Calculations on monoclinic BaWO4 (space group P21/c) with r2SCAN yield a self-trapped hole level depth of 2.18 eV and a self-trapped hole (STH) binding energy of 0.723 eV.
Calculations on tetragonal Hf2TiO6 (space group P42/mnm) with r2SCAN yield a self-trapped hole level depth of 1.37 eV and a self-trapped hole (STH) binding energy of 0.31 eV.
With r²SCAN+rVV10, we obtain for rhombohedral PN5S3F2 (space group R3m) a self-trapped hole level depth of 1.06 eV and a self-trapped hole (STH) binding energy of 0.361 eV.
With r2SCAN, we obtain for orthorhombic LaYO3 a self-trapped hole level depth of 1.52 eV and a self-trapped hole (STH) binding energy of 0.435 eV.
Calculations on Al10Ge2O19 (space group Pm) with r2SCAN yield a self-trapped hole level depth of 3.20 eV and a self-trapped hole (STH) binding energy of 1.376 eV.
Calculations on Tm3Ga5O12 garnet with r2SCAN yield a self-trapped hole level depth of 2.12 eV and a self-trapped hole (STH) binding energy of 0.607 eV.
Calculations on NaI3O8 (space group P-4) with r2SCAN yield a self-trapped hole level depth of 2.13 eV, a self-trapped hole (STH) binding energy of 0.60 eV and a depth of the small hole polaron state localised on oxygen of 2.13 eV.
Calculations on triclinic KNaS2O7 (space group P-1) with r2SCAN yield a self-trapped hole level depth of 2.67 eV and a self-trapped hole (STH) binding energy of 1.144 eV.
With r2SCAN, we obtain for orthorhombic BeSiN2 (space group Pna21) a self-trapped hole level depth of 1.29 eV and a self-trapped hole (STH) binding energy of 0.15 eV.
Calculations on Sr2Zr7O16 (space group R-3) with r2SCAN yield a self-trapped hole level depth of 1.77 eV and a self-trapped hole (STH) binding energy of 0.61 eV.
With r2SCAN, we obtain for tetragonal Sr3SiO5 (space group I4/mcm) a self-trapped hole level depth of 1.88 eV and a self-trapped hole (STH) binding energy of 0.78 eV.
With r2SCAN, we obtain for monoclinic HfMo2O8 (space group C2/c) a self-trapped hole level depth of 1.75 eV and a self-trapped hole (STH) binding energy of 0.56 eV.
Calculations on monoclinic K2HfBr6 (space group P21/c) with r²SCAN+rVV10 yield a self-trapped hole level depth of 2.31 eV, a self-trapped hole (STH) binding energy of 0.82 eV and a hole polaron hopping barrier of 0.325 eV.
With r2SCAN, we obtain for cubic In4GeS4 (space group Pa-3) a self-trapped hole level depth of 0.42 eV and a self-trapped hole (STH) binding energy of 0.01 eV.
Calculations on rhombohedral Ba3W2O9 (space group R-3c) with r2SCAN yield a self-trapped hole level depth of 2.22 eV and a self-trapped hole (STH) binding energy of 0.821 eV.
Calculations on orthorhombic Sr2CeO4 (space group Pbam) with r²SCAN+rVV10 yield a self-trapped hole level depth of 0.94 eV and a self-trapped hole (STH) binding energy of 0.38 eV.